Relaxed structures from a DFT study of Ti on B's site at the coherent twin boundary on (111) in BAs (F-43m); a rotation twin

They can include metastable forms, forms that only their symmetry keeps from distorting, and reference structures, such as a clean host or a free molecule. Many lattices were held, and may come from another functional. Learned potentials proposed many of the starting structures, and made any amorphous part.

A periodic cell with the fault and a point defect at one site (144 As, 143 B and 1 Ti atoms, charge +1), relaxed in r2SCAN:
288
Lattice="10.1538 -5.8623 0 0 11.7246 0 0 0 33.2042" pbc="T T T"
As 10.147 -5.854 2.024
As 5.067 -2.916 2.036
As 8.421 -2.893 1.976
As 3.391 0.009 2.024
As 6.768 0.017 2.035
As 1.692 2.949 2.021
As 8.47 2.946 2.036
As 5.116 2.97 1.975
As 0.001 5.885 2.04
As 3.383 5.885 2.04
As 6.77 5.88 2.035
As 1.692 8.837 2.06
B 10.101 -3.878 2.616
B 3.437 1.984 2.615
B 6.757 -3.893 2.726
B 5.081 -0.964 2.733
B 8.462 -0.958 2.725
B 6.781 1.97 2.726
B 1.692 4.897 2.719
B 5.077 4.905 2.724
B 8.458 4.898 2.734
B 0.01 7.841 2.742
B 3.374 7.841 2.742
B 1.692 -0.92 2.774
As 9.843 -3.861 4.63
As 3.695 2.002 4.63
As 5.084 -0.983 4.811
As 8.453 -0.952 4.804
As 6.836 1.96 4.809
As 1.692 4.883 4.789
As 5.085 4.911 4.804
As 8.454 4.879 4.811
As 6.702 7.822 4.809
As 0.027 7.851 4.817
As 3.357 7.851 4.817
As 1.692 -0.789 4.877
B 6.77 -1.956 5.512
B 10.126 -1.956 5.488
B 3.359 -1.9 5.521
B 5.195 0.951 5.514
B 8.506 0.996 5.51
B 3.413 3.907 5.488
B 6.768 3.906 5.512
B 1.692 6.847 5.515
B 8.343 6.813 5.514
B 5.031 6.859 5.51
B 0.025 9.824 5.521
Ti 1.692 1.841 5.803
As 6.764 -1.976 7.586
As 10.139 -1.995 7.588
As 5.09 0.954 7.594
As 8.469 0.953 7.582
As 3.399 3.867 7.588
As 6.774 3.886 7.586
As 10.148 3.879 7.596
As 1.692 6.82 7.585
As 5.069 6.815 7.582
As 8.448 6.817 7.593
As 3.391 9.741 7.596
As 1.692 0.816 7.887
B 8.448 -2.962 8.288
B 6.779 -0.025 8.285
B 1.692 2.882 8.31
B 5.091 2.9 8.288
B 8.462 2.899 8.287
B 0.008 5.838 8.278
B 3.377 5.838 8.278
B 6.76 5.837 8.285
B 1.692 8.772 8.291
B 5.077 8.762 8.287
B 3.452 -0.072 8.371
B 10.087 5.79 8.371
As 8.459 -2.96 10.384
As 3.416 -0.045 10.446
As 6.775 -0.028 10.382
As 1.692 2.904 10.409
As 5.079 2.902 10.384
As 8.46 2.9 10.383
As 0.002 5.834 10.376
As 3.383 5.834 10.376
As 6.763 5.835 10.382
As 10.123 5.818 10.445
As 1.692 8.769 10.387
As 5.079 8.762 10.383
B 6.769 -1.981 11.077
B 10.149 -1.979 11.078
B 1.692 0.939 11.095
B 8.464 0.948 11.075
B 5.095 0.954 11.1
B 3.389 3.883 11.078
B 6.769 3.881 11.077
B 10.148 3.864 11.1
B 1.692 6.812 11.074
B 5.074 6.81 11.075
B 8.443 6.816 11.1
B 3.391 9.726 11.1
As 6.769 -1.978 13.147
As 10.153 -1.978 13.149
As 8.464 0.952 13.146
As 3.386 3.884 13.149
As 6.77 3.885 13.147
As 1.693 6.813 13.146
As 5.075 6.814 13.146
As 1.693 0.951 13.161
As 5.086 0.957 13.161
As 10.153 3.876 13.161
As 8.452 6.819 13.161
As 3.386 9.738 13.161
B 10.151 -3.931 13.838
B 5.079 -1.001 13.839
B 8.46 -1 13.835
B 3.387 1.932 13.838
B 6.776 1.933 13.841
B 1.692 4.861 13.833
B 5.078 4.862 13.835
B 8.46 4.862 13.839
B 0.001 7.787 13.841
B 3.384 7.787 13.841
B 6.763 7.796 13.841
B 1.692 10.719 13.841
As 5.078 -0.996 15.909
As 8.462 -0.996 15.906
As -0.001 1.936 15.908
As 3.386 1.936 15.908
As 6.773 1.936 15.909
As 1.693 4.866 15.906
As 5.077 4.866 15.906
As 8.461 4.866 15.909
As 0.001 7.794 15.91
As 3.384 7.794 15.91
As 6.766 7.799 15.909
As 1.693 10.727 15.91
B 8.46 -2.949 16.594
B 3.385 -0.018 16.594
B 6.77 -0.018 16.594
B 1.692 2.913 16.594
B 5.079 2.913 16.594
B 8.463 2.913 16.596
B 0 5.842 16.595
B 3.385 5.842 16.595
B 6.768 5.845 16.594
B 1.692 8.773 16.595
B 5.075 8.775 16.596
B 0 11.707 16.594
As 8.461 -2.944 18.664
As 3.385 -0.013 18.664
As 6.77 -0.013 18.664
As 1.693 2.918 18.664
As 5.078 2.918 18.664
As 8.463 2.918 18.665
As 0 5.848 18.664
As 3.385 5.848 18.665
As 6.769 5.849 18.664
As 1.693 8.78 18.665
As 5.076 8.78 18.665
As 0 11.712 18.664
B 6.769 -1.966 19.351
B 1.692 0.965 19.351
B 5.077 0.965 19.351
B 8.462 0.964 19.351
B 0 3.895 19.351
B 3.385 3.895 19.351
B 6.77 3.896 19.351
B 1.692 6.826 19.351
B 5.077 6.827 19.352
B 8.461 6.827 19.351
B 0 9.758 19.352
B 3.384 9.758 19.352
As 6.769 -1.961 21.421
As 1.692 0.97 21.42
As 5.077 0.97 21.421
As 8.462 0.97 21.421
As 0 3.901 21.421
As 3.385 3.901 21.421
As 6.769 3.901 21.421
As 1.692 6.832 21.421
As 5.077 6.832 21.421
As 8.462 6.832 21.421
As 0 9.763 21.421
As 3.385 9.763 21.421
B 5.077 -0.983 22.108
B 8.462 -0.984 22.108
B 0 1.948 22.108
B 3.385 1.948 22.108
B 6.769 1.948 22.108
B 1.692 4.879 22.108
B 5.077 4.879 22.108
B 8.462 4.879 22.108
B 0 7.81 22.108
B 3.384 7.81 22.108
B 6.769 7.81 22.108
B 1.692 10.741 22.108
As 5.077 -0.979 24.176
As 8.462 -0.979 24.176
As 0 1.953 24.176
As 3.385 1.953 24.176
As 6.769 1.953 24.176
As 1.692 4.884 24.176
As 5.077 4.883 24.176
As 8.462 4.884 24.176
As 0 7.815 24.176
As 3.384 7.814 24.176
As 6.769 7.815 24.176
As 1.692 10.746 24.175
B 8.461 -2.932 24.865
B 0 0 24.864
B 3.384 0 24.864
B 6.769 -0.001 24.864
B 1.692 2.931 24.865
B 5.077 2.93 24.865
B 8.462 2.93 24.864
B 0 5.861 24.865
B 3.385 5.861 24.865
B 6.769 5.861 24.864
B 1.692 8.792 24.865
B 5.076 8.792 24.865
As 5.076 -2.927 26.955
As 8.461 -2.927 26.956
As 0.001 0.005 26.954
As 3.383 0.005 26.954
As 6.768 0.004 26.955
As 1.692 2.937 26.957
As 5.077 2.936 26.956
As 8.462 2.936 26.955
As 0 5.867 26.956
As 3.384 5.867 26.956
As 6.769 5.867 26.955
As 1.692 8.798 26.956
B 6.768 -3.903 27.648
B 1.692 -0.972 27.649
B 5.074 -0.971 27.645
B 8.461 -0.971 27.649
B 0 1.96 27.65
B 3.384 1.96 27.65
B 6.77 1.959 27.648
B 5.077 4.891 27.649
B 8.464 4.892 27.645
B 1.692 4.893 27.65
B 0 7.821 27.65
B 3.384 7.821 27.65
As 6.767 -3.898 29.714
As 1.692 -0.968 29.715
As 5.072 -0.966 29.708
As 8.459 -0.966 29.714
As 0 1.965 29.716
As 3.384 1.965 29.716
As 6.771 1.964 29.714
As 1.692 4.898 29.717
As 5.078 4.896 29.714
As 8.465 4.897 29.708
As 0 7.826 29.717
As 3.384 7.826 29.717
B 8.46 -4.875 30.4
B 3.383 -1.944 30.403
B 6.761 -1.94 30.393
B 1.692 0.987 30.405
B 5.078 0.988 30.4
B 8.462 0.987 30.406
B 0 3.921 30.402
B 3.384 3.921 30.402
B 6.777 3.923 30.393
B 5.076 6.85 30.406
B 1.692 6.853 30.411
B 0.001 9.78 30.403
As 8.458 -4.868 32.468
As 3.382 -1.941 32.474
As 6.754 -1.932 32.457
As 10.151 -1.934 32.47
As 1.692 0.989 32.474
As 5.08 0.994 32.468
As 8.462 0.992 32.477
As 3.387 3.928 32.47
As 6.784 3.93 32.457
As 1.692 6.861 32.486
As 5.076 6.854 32.477
As 0.001 9.784 32.474
B 8.44 -2.904 33.127
B 5.098 2.959 33.127
B 10.15 -5.85 33.159
B 5.072 -2.916 33.166
B 3.388 0.013 33.159
B 6.768 0.016 33.165
B 1.692 2.948 33.157
B 8.466 2.947 33.166
B 0.001 5.88 33.171
B 3.383 5.88 33.171
B 6.77 5.878 33.165
B 1.692 8.819 33.182

A periodic cell with the fault and a point defect at one site (144 As, 143 B and 1 Ti atoms, charge +1), relaxed in r2SCAN:
288
Lattice="10.1538 -5.8623 0 0 11.7246 0 0 0 33.2042" pbc="T T T"
As 8.435 -2.916 1.995
As 3.396 -0.007 2.028
As 6.77 0.002 2.035
As 1.694 2.941 2.028
As 5.106 2.946 1.995
As 8.466 2.929 2.035
As -0.001 5.859 2.035
As 3.388 5.859 2.035
As 6.771 5.864 2.035
As 10.145 5.856 2.028
As 1.694 8.76 1.995
As 5.075 8.791 2.035
B 10.123 -3.891 2.663
B 5.083 -0.981 2.733
B 8.459 -0.974 2.73
B 3.418 1.972 2.662
B 6.776 1.954 2.73
B 1.694 4.889 2.733
B 5.082 4.888 2.73
B 8.459 4.882 2.733
B 0 7.81 2.73
B 3.388 7.81 2.73
B 6.765 7.817 2.73
B 1.694 10.709 2.662
As 9.913 -3.769 4.709
As 3.63 2.094 4.708
As 1.694 10.466 4.709
As 5.086 -0.982 4.808
As 8.437 -0.946 4.811
As 10.142 1.914 4.811
As 6.811 1.96 4.811
As 1.694 4.892 4.808
As 5.105 4.915 4.811
As 8.456 4.88 4.808
As 3.4 7.776 4.811
As 6.73 7.823 4.811
B 6.769 -1.954 5.514
B 10.126 -1.888 5.518
Ti 1.695 0.976 5.492
B 5.151 0.968 5.518
B 8.463 0.976 5.515
B 10.112 3.848 5.518
B 6.772 3.908 5.514
B 3.416 3.974 5.518
B 1.694 6.836 5.514
B 5.078 6.838 5.515
B 8.39 6.83 5.518
B 3.429 9.71 5.518
As 8.453 -4.881 7.596
As 6.766 -1.953 7.589
As 10.146 -1.949 7.596
As 5.088 0.981 7.596
As 8.463 0.976 7.588
As 3.395 3.913 7.596
As 6.774 3.909 7.589
As 1.693 6.834 7.589
As 5.078 6.838 7.588
As 0.001 9.758 7.596
As 3.386 9.758 7.596
As 1.693 0.976 7.858
B 8.457 -2.929 8.288
B 3.427 -0.025 8.338
B 6.775 -0.001 8.287
B 10.153 0.002 8.287
B 5.084 2.933 8.288
B 8.461 2.927 8.287
B 1.694 2.978 8.338
B 10.114 5.837 8.338
B 3.388 5.865 8.287
B 6.766 5.862 8.287
B 1.694 8.786 8.288
B 5.08 8.789 8.287
As 8.462 -2.932 10.384
As 3.407 -0.013 10.424
As 6.775 -0.002 10.383
As 5.079 2.93 10.385
As 8.46 2.927 10.383
As 1.694 2.954 10.424
As 10.134 5.849 10.424
As 0 5.865 10.383
As 3.387 5.865 10.383
As 6.766 5.86 10.383
As 1.694 8.792 10.385
As 5.081 8.789 10.383
B 6.771 -1.955 11.077
B 10.146 -1.946 11.09
B 1.693 0.976 11.087
B 5.091 0.979 11.09
B 8.463 0.976 11.078
B 3.395 3.917 11.09
B 6.77 3.907 11.077
B 10.151 3.895 11.09
B 1.693 6.839 11.077
B 5.078 6.838 11.078
B 8.45 6.841 11.09
B 3.39 9.757 11.09
As 6.769 -1.954 13.147
As 8.462 0.976 13.148
As 6.771 3.908 13.147
As 1.693 6.838 13.147
As 5.078 6.839 13.148
As 8.457 -4.884 13.155
As 10.15 -1.951 13.155
As 1.693 0.976 13.154
As 5.083 0.978 13.155
As 3.39 3.911 13.155
As 0 9.764 13.155
As 3.386 9.764 13.155
B 6.767 -3.907 13.838
B 10.152 -3.908 13.836
B 5.078 -0.978 13.836
B 8.459 -0.976 13.838
B 3.388 1.955 13.836
B 6.773 1.955 13.838
B 1.693 4.885 13.836
B 5.081 4.886 13.838
B 8.462 4.884 13.836
B 0.001 7.812 13.838
B 3.385 7.812 13.838
B 1.693 10.744 13.836
As 6.768 -3.908 15.907
As 1.693 -0.978 15.906
As 5.078 -0.978 15.906
As 8.46 -0.977 15.907
As 0 1.954 15.906
As 3.386 1.954 15.906
As 6.771 1.954 15.907
As 1.693 4.885 15.906
As 5.079 4.886 15.907
As 8.462 4.884 15.906
As 0.001 7.814 15.907
As 3.385 7.814 15.907
B 5.076 -2.932 16.594
B 8.461 -2.931 16.593
B 0 -0.001 16.592
B 3.385 -0.001 16.592
B 6.769 0 16.594
B 1.693 2.931 16.592
B 5.078 2.931 16.593
B 8.463 2.93 16.594
B 0 5.861 16.594
B 3.386 5.861 16.594
B 6.77 5.862 16.594
B 1.693 8.792 16.593
As 5.077 -2.932 18.663
As 8.462 -2.932 18.663
As 0.001 -0.001 18.662
As 3.385 -0.001 18.662
As 6.769 0 18.663
As 1.693 2.931 18.662
As 5.078 2.931 18.663
As 8.462 2.931 18.663
As 0 5.861 18.663
As 3.385 5.861 18.663
As 6.77 5.862 18.663
As 1.693 8.793 18.663
B 8.462 -4.886 19.35
B 3.385 -1.955 19.35
B 6.77 -1.955 19.35
B 1.693 0.976 19.349
B 5.077 0.977 19.35
B 0.001 3.907 19.35
B 3.385 3.908 19.35
B 6.77 3.908 19.35
B 1.693 6.838 19.35
B 0 9.77 19.35
B 8.462 0.976 19.35
B 5.077 6.839 19.35
As 8.462 -4.886 21.419
As 3.385 -1.955 21.419
As 6.77 -1.955 21.419
As 1.693 0.976 21.419
As 5.078 0.977 21.419
As 8.462 0.976 21.419
As 0.001 3.907 21.419
As 3.385 3.907 21.419
As 6.77 3.908 21.419
As 1.693 6.839 21.419
As 5.078 6.839 21.419
As 0.001 9.77 21.419
B 6.77 -3.909 22.106
B 1.693 -0.978 22.106
B 5.077 -0.978 22.106
B 8.462 -0.978 22.106
B 0.001 1.953 22.106
B 3.385 1.953 22.106
B 6.77 1.953 22.107
B 1.693 4.884 22.106
B 5.078 4.884 22.106
B 8.462 4.885 22.106
B 0.001 7.816 22.106
B 3.385 7.816 22.107
As 6.77 -3.909 24.174
As 1.693 -0.978 24.174
As 5.078 -0.978 24.174
As 8.463 -0.978 24.174
As 0.001 1.953 24.174
As 3.386 1.953 24.174
As 6.77 1.953 24.175
As 1.694 4.884 24.174
As 5.078 4.884 24.174
As 8.463 4.884 24.174
As 0.001 7.816 24.174
As 3.386 7.816 24.175
B 5.078 -2.932 24.863
B 8.463 -2.932 24.864
B 0.001 -0.001 24.863
B 3.385 -0.001 24.863
B 6.77 -0.001 24.863
B 1.693 2.93 24.863
B 5.078 2.93 24.864
B 8.463 2.93 24.863
B 0.001 5.861 24.863
B 3.386 5.861 24.863
B 6.77 5.862 24.863
B 1.693 8.793 24.864
As 5.078 -2.932 26.954
As 8.462 -2.932 26.955
As 0.002 -0.001 26.953
As 3.385 -0.001 26.953
As 6.77 -0.001 26.954
As 1.693 2.929 26.953
As 5.078 2.93 26.955
As 8.463 2.93 26.954
As 0.001 5.861 26.954
As 3.386 5.861 26.954
As 6.77 5.862 26.954
As 1.693 8.792 26.955
B 6.77 -3.909 27.648
B 1.693 -0.978 27.649
B 5.077 -0.977 27.645
B 8.462 -0.977 27.648
B 0.002 1.953 27.649
B 3.385 1.953 27.649
B 6.771 1.953 27.648
B 1.694 4.883 27.645
B 5.078 4.885 27.648
B 8.464 4.885 27.645
B 0.001 7.815 27.648
B 3.386 7.815 27.648
As 6.769 -3.909 29.714
As 1.694 -0.978 29.715
As 5.076 -0.977 29.709
As 8.461 -0.978 29.714
As 0.001 1.953 29.715
As 3.386 1.953 29.715
As 6.772 1.954 29.714
As 1.693 4.881 29.709
As 5.079 4.885 29.714
As 8.465 4.885 29.709
As 0.001 7.814 29.714
As 3.386 7.814 29.714
B 8.462 -4.886 30.401
B 3.387 -1.956 30.401
B 6.766 -1.952 30.397
B 1.694 0.976 30.406
B 5.079 0.976 30.401
B 8.463 0.976 30.405
B 0.001 3.908 30.401
B 3.386 3.908 30.401
B 6.776 3.91 30.397
B 1.694 6.832 30.397
B 5.078 6.838 30.405
B 0.001 9.769 30.401
As 8.46 -4.885 32.47
As 10.152 -1.954 32.47
As 6.761 -1.95 32.463
As 1.694 0.976 32.477
As 5.081 0.978 32.47
As 8.463 0.976 32.476
As 3.389 3.908 32.47
As 6.781 3.913 32.463
As 1.694 6.826 32.463
As 5.078 6.838 32.476
As 0.002 9.766 32.47
As 3.386 9.766 32.47
B 8.449 -2.924 33.14
B 5.093 2.938 33.14
B 1.694 8.776 33.14
B 5.077 -2.932 33.165
B 3.389 -0.003 33.162
B 6.77 0 33.165
B 1.694 2.933 33.162
B 8.465 2.93 33.165
B 0.001 5.859 33.165
B 3.387 5.859 33.165
B 6.772 5.863 33.165
B 10.153 5.86 33.162

A periodic cell with the fault and a point defect at one site (144 As, 143 B and 1 Ti atoms, charge +1), relaxed in r2SCAN:
288
Lattice="10.1538 -5.8623 0 0 11.7246 0 0 0 33.2042" pbc="T T T"
As 5.076 -2.93 2.051
As 8.462 -2.932 2.052
As 3.384 0 2.052
As 6.769 -0.001 2.052
As 1.692 2.931 2.052
As 5.076 2.931 2.052
As 8.46 2.931 2.051
As 0 5.862 2.051
As 3.384 5.863 2.052
As 6.768 5.862 2.051
As 10.153 5.862 2.052
As 1.692 8.794 2.051
B 6.769 -3.908 2.741
B 1.692 -0.976 2.743
B 5.076 -0.976 2.743
B 8.463 -0.978 2.743
B 0 1.954 2.743
B 3.384 1.954 2.744
B 6.768 1.954 2.743
B 1.693 4.885 2.743
B 5.076 4.885 2.743
B 8.46 4.884 2.743
B 0 7.816 2.741
B 3.384 7.818 2.743
As 6.769 -3.909 4.812
As 1.691 -0.977 4.816
As 5.077 -0.977 4.816
As 8.463 -0.978 4.816
As 0 1.953 4.816
As 3.384 1.954 4.817
As 6.768 1.953 4.816
As 1.693 4.885 4.816
As 5.076 4.885 4.816
As 8.459 4.884 4.816
As -0.001 7.816 4.812
As 3.384 7.818 4.815
B 3.384 -1.951 5.508
B 6.77 -1.955 5.504
B 1.693 0.977 5.51
B 5.076 0.977 5.509
B 8.463 0.977 5.504
B 0.003 3.906 5.508
B 3.384 3.907 5.51
B 6.766 3.906 5.508
B 1.692 6.84 5.504
B 5.077 6.84 5.504
B 8.46 6.839 5.504
B -0.001 9.769 5.504
As 3.384 -1.954 7.582
As 6.77 -1.958 7.573
As 1.691 0.975 7.584
As 5.078 0.975 7.584
As 8.464 0.976 7.573
As 0 3.907 7.582
As 3.385 3.909 7.584
As 6.768 3.907 7.582
As 10.152 3.905 7.573
As 1.69 6.841 7.573
As 5.078 6.841 7.573
As 8.458 6.839 7.573
B 5.078 -2.93 8.27
B 8.462 -2.934 8.27
B 3.385 0.004 8.277
B 6.776 -0.005 8.263
B 1.696 2.928 8.277
B 5.073 2.928 8.277
B 8.461 2.929 8.27
B 0.002 5.862 8.27
B 3.384 5.869 8.263
B 6.767 5.862 8.27
B 10.147 5.858 8.263
B 1.691 8.794 8.27
As 5.08 -2.931 10.362
As 8.461 -2.935 10.362
As 3.385 -0.019 10.387
As 6.791 -0.013 10.351
As 1.677 2.939 10.387
As 5.093 2.939 10.387
As 8.463 2.927 10.362
As 10.133 5.85 10.351
As 0.003 5.863 10.362
As 3.385 5.886 10.351
As 6.767 5.864 10.362
As 1.69 8.794 10.362
B 6.773 -1.963 11.067
B 10.141 -1.948 11.075
B 1.66 0.957 11.076
B 5.11 0.957 11.076
B 8.471 0.977 11.067
B 3.385 3.945 11.076
B 6.782 3.915 11.075
B 10.15 3.9 11.067
B 1.688 6.846 11.067
B 5.082 6.846 11.067
B 8.453 6.839 11.068
B 3.385 9.755 11.075
Ti 3.386 1.953 12.904
As 6.81 -2.002 13.137
As 10.149 -1.951 13.14
As 8.522 0.964 13.137
As 6.776 3.911 13.14
As 10.114 3.861 13.137
As 8.402 6.826 13.137
As 1.673 6.897 13.137
As 5.097 6.897 13.137
As 3.386 9.763 13.139
As 1.386 0.799 13.156
As 5.385 0.799 13.156
As 3.385 4.261 13.157
B 6.77 -3.909 13.841
B 8.467 -0.981 13.837
B 8.458 4.882 13.837
B 0.001 7.816 13.841
B 3.385 7.821 13.837
B 10.037 -3.899 13.854
B 5.128 -1.085 13.854
B 6.888 1.964 13.854
B 1.625 4.981 13.854
B 5.145 4.981 13.854
B 1.643 10.64 13.854
As 3.386 1.953 15.702
As 6.77 -3.909 15.911
As 10.141 -3.908 15.913
As 5.085 -0.99 15.913
As 8.465 -0.979 15.909
As 6.784 1.954 15.913
As 1.686 4.896 15.913
As 5.085 4.896 15.913
As 8.46 4.883 15.909
As 0.001 7.816 15.911
As 3.385 7.818 15.909
As 1.687 10.735 15.913
B 3.385 0.022 16.535
B 1.713 2.919 16.535
B 5.058 2.919 16.535
B 8.456 -2.93 16.604
B 6.774 -0.003 16.595
B 10.149 0.004 16.604
B 8.468 2.933 16.603
B 3.385 5.866 16.594
B 6.775 5.866 16.603
B 10.15 5.859 16.594
B 1.692 8.786 16.603
B 5.079 8.786 16.604
As 3.385 0.011 18.628
As 1.703 2.925 18.628
As 5.068 2.925 18.628
As 8.461 -2.931 18.671
As 0.001 -0.001 18.666
As 6.77 -0.001 18.666
As 8.463 2.931 18.671
As 0 5.862 18.671
As 3.385 5.862 18.666
As 6.771 5.862 18.671
As 1.693 8.792 18.671
As 5.077 8.792 18.671
B 3.385 -1.945 19.34
B 1.697 0.979 19.337
B 5.073 0.979 19.337
B 0.008 3.903 19.34
B 3.385 3.903 19.337
B 6.762 3.903 19.34
B 8.463 -4.886 19.357
B 6.769 -1.954 19.357
B 8.461 0.977 19.356
B 1.693 6.838 19.356
B 5.077 6.838 19.356
B 0.001 9.771 19.356
As 8.462 -4.886 21.427
As 6.769 -1.953 21.427
As 3.385 -1.948 21.417
As 1.695 0.979 21.414
As 5.074 0.979 21.414
As 8.461 0.977 21.426
As 0.005 3.905 21.417
As 3.385 3.905 21.414
As 6.764 3.905 21.417
As 1.693 6.839 21.427
As 5.076 6.839 21.427
As 0 9.771 21.427
B 6.769 -3.908 22.114
B 1.693 -0.974 22.11
B 5.076 -0.974 22.11
B 8.464 -0.979 22.11
B 0.003 1.953 22.109
B 3.384 1.954 22.108
B 6.766 1.953 22.109
B 1.694 4.883 22.109
B 5.074 4.883 22.109
B 8.458 4.883 22.11
B 0 7.816 22.114
B 3.384 7.82 22.11
As 6.769 -3.908 24.184
As 1.692 -0.975 24.182
As 5.076 -0.975 24.182
As 8.463 -0.978 24.182
As 0.001 1.954 24.182
As 3.384 1.955 24.181
As 6.767 1.954 24.181
As 1.693 4.884 24.182
As 5.075 4.885 24.182
As 8.459 4.885 24.182
As 0 7.817 24.184
As 3.384 7.819 24.182
B 10.152 -5.862 24.871
B 5.076 -2.93 24.873
B 8.462 -2.931 24.873
B 3.384 0.001 24.873
B 6.769 0 24.871
B 1.692 2.931 24.873
B 5.075 2.931 24.873
B 8.46 2.931 24.873
B 0 5.862 24.873
B 3.384 5.863 24.871
B 6.767 5.862 24.873
B 1.691 8.795 24.873
As 10.153 -5.862 26.966
As 5.076 -2.93 26.967
As 8.461 -2.931 26.967
As 3.384 0.001 26.967
As 6.768 0 26.966
As 1.692 2.931 26.967
As 5.076 2.931 26.967
As 8.46 2.931 26.967
As -0.001 5.862 26.967
As 3.384 5.863 26.966
As 6.768 5.862 26.967
As 1.692 8.794 26.967
B 6.769 -3.908 27.661
B 1.691 -0.976 27.661
B 5.076 -0.976 27.661
B 8.461 -0.976 27.661
B -0.001 1.954 27.661
B 3.384 1.955 27.662
B 6.768 1.954 27.661
B 1.692 4.886 27.661
B 5.076 4.886 27.661
B 8.461 4.886 27.661
B -0.001 7.817 27.661
B 3.384 7.817 27.661
As 6.769 -3.908 29.73
As 1.692 -0.977 29.731
As 5.076 -0.976 29.731
As 8.461 -0.977 29.731
As 0 1.954 29.731
As 3.384 1.955 29.731
As 6.768 1.954 29.731
As 1.692 4.885 29.731
As 5.076 4.886 29.731
As 8.461 4.886 29.73
As -0.001 7.817 29.73
As 3.384 7.817 29.73
B 8.461 -4.885 30.42
B 3.384 -1.954 30.42
B 6.769 -1.954 30.42
B 1.692 0.977 30.421
B 5.076 0.977 30.421
B 8.461 0.978 30.42
B 0 3.909 30.42
B 3.384 3.909 30.421
B 6.769 3.909 30.42
B 1.692 6.84 30.42
B 5.077 6.84 30.42
B -0.001 9.771 30.42
As 8.461 -4.885 32.493
As 3.384 -1.954 32.492
As 6.769 -1.954 32.493
As 1.692 0.977 32.493
As 5.076 0.977 32.493
As 8.461 0.977 32.493
As 0 3.908 32.493
As 3.384 3.909 32.493
As 6.768 3.908 32.492
As 1.692 6.84 32.493
As 5.076 6.84 32.493
As -0.001 9.771 32.493
B 5.076 -2.93 33.183
B 8.462 -2.931 33.183
B -0.001 0 33.184
B 3.384 0 33.183
B 6.769 0 33.184
B 1.692 2.931 33.184
B 5.076 2.931 33.183
B 8.461 2.931 33.183
B 0 5.862 33.183
B 3.384 5.863 33.183
B 6.769 5.862 33.183
B 1.692 8.794 33.183
